Calculated properties

AlInTe3 (Cc)
functional: derived from HSE06 and from an estimate of the branch point (r²SCAN+rVV10)
shifted branch point energy EBP above the conduction band edge: -1.051 eV

AlInSe3 (P6_1)
functional: derived from HSE06 and from an estimate of the branch point (r²SCAN+rVV10)
shifted branch point energy EBP above the conduction band edge: -1.133 eV

In2GeSe (I-42d)
functional: derived from HSE06 and from an estimate of the branch point (r²SCAN+rVV10)
shifted branch point energy EBP above the conduction band edge: -0.018 eV

ZnMg2Se2S (Cmc2_1)
functional: derived from HSE06 and from an estimate of the branch point (r²SCAN)
shifted branch point energy EBP above the conduction band edge: -1.390 eV